At the r2SCAN+rVV10 level, Tb(0001) (P63/mmc, hexagonal) shows a surface energy of 1.21 J/m².